Computed values

According to r2SCAN meta-GGA, Sn-doped m-Hf0.5Zr0.5O2 (P21/c), 12.5 cat% Sn (stress-free, Hf14Zr14Sn4O64 SQS supercell, one configuration) has a mean static relative permittivity at constant strain of 18.8, a smallest principal component of the clamped static dielectric tensor of 15.3, an intermediate principal static dielectric constant at constant strain of 19.3 and a highest principal component of the static clamped-strain permittivity of 21.8.
At the DFT-LDA level, Hf0.5Zr0.5O2:Sr (6.25 cat%) in the monoclinic P21/c phase with compensating V_O on 3.12% of sites (polar-phase (001) in-plane lattice, ε_∥ = 0%, this phase in its lowest-energy epitaxial orientation, single quasirandom Hf15Zr15Sr2O62 supercell) (remark: not checked against measurements) shows a mean static relative permittivity at constant strain of 18.3, a clamped out-of-plane static dielectric constant with the long axis normal to the film and the 2-fold axis in-plane of 15.6, an orientationally averaged ε_∞ of 5.05, a smallest principal component of the clamped static dielectric tensor of 15.3, an intermediate principal static dielectric constant at constant strain of 19.6 and a highest principal component of the static clamped-strain permittivity of 20.1.
According to r2SCAN meta-GGA, Ti-doped m-Hf0.5Zr0.5O2 (P21/c), 6.25 cat% Ti (stress-free, Hf15Zr15Ti2O64 SQS supercell, one configuration) has a mean static relative permittivity at constant strain of 20.1, a smallest principal component of the clamped static dielectric tensor of 16.2, an intermediate principal static dielectric constant at constant strain of 20.9 and a highest principal component of the static clamped-strain permittivity of 23.3.
At the DFT (PBEsol) level, ZrO2:Ba (3.12 cat%) in the monoclinic P21/c phase with compensating V_O on 1.56% of sites (polar-phase (001) in-plane lattice, ε_∥ = 0%, this phase in its lowest-energy epitaxial orientation, single quasirandom Zr31BaO63 supercell) (remark: not checked against measurements) shows a mean static relative permittivity at constant strain of 21.1, a clamped out-of-plane static dielectric constant with the long axis normal to the film and the 2-fold axis in-plane of 17.6, an orientationally averaged ε_∞ of 5.31, a smallest principal component of the clamped static dielectric tensor of 17.3, an intermediate principal static dielectric constant at constant strain of 22.8 and a highest principal component of the static clamped-strain permittivity of 23.0.
According to r2SCAN+rVV10, (Mg, Mo) co-doped monoclinic ZrO2 (P21/c) with 3.12% Mg and 3.12% Mo on the cation sites (stress-free, Zr30MgMoO64 SQS supercell, one configuration) has a mean static relative permittivity at constant strain of 20.5, a smallest principal component of the clamped static dielectric tensor of 16.5, an intermediate principal static dielectric constant at constant strain of 21.5 and a highest principal component of the static clamped-strain permittivity of 23.3.
According to HSE06 hybrid DFT, tetragonal (P42/nmc) HfO2 with Ni on 9.38% of the cation sites and compensating vacancies on 4.69% of the O sites (stress-free, one quasi-random Hf29Ni3O61 cell) (remark: the same calculation in r2SCAN+rVV10 missed its lab check; the tetragonal cell is distorted, and is tetragonal only on average) has a mean static relative permittivity at constant strain of 21.5, a smallest principal component of the clamped static dielectric tensor of 20.4, an intermediate principal static dielectric constant at constant strain of 21.9 and a highest principal component of the static clamped-strain permittivity of 22.2.
According to DFT-LDA, monoclinic (P21/c) Hf0.5Zr0.5O2 with Ga on 12.5% of the cation sites and compensating vacancies on 3.12% of the O sites (clamped to the polar phase's (111) plane at +2% biaxial strain, in its own lowest orientation, one quasi-random Hf14Zr14Ga4O62 cell) (remark: not checked against measurements) has a mean static relative permittivity at constant strain of 19.2, a static permittivity normal to the film at fixed strain, with its long axis at about 55° to the film's normal, its twofold axis at about 55° to the film's normal and the normal within its obtuse angle of 19.6, an orientationally averaged ε_∞ of 5.17, a smallest principal component of the clamped static dielectric tensor of 17.3, an intermediate principal static dielectric constant at constant strain of 19.8 and a highest principal component of the static clamped-strain permittivity of 20.6.
According to HSE06 hybrid DFT, HfO2:Ca (9.38 cat%) in the monoclinic P21/c phase with compensating V_O on 4.69% of sites (stress-free, Hf29Ca3O61 SQS supercell, one configuration) has a mean static relative permittivity at constant strain of 16.4, a smallest principal component of the clamped static dielectric tensor of 14.7, an intermediate principal static dielectric constant at constant strain of 16.9 and a highest principal component of the static clamped-strain permittivity of 17.6.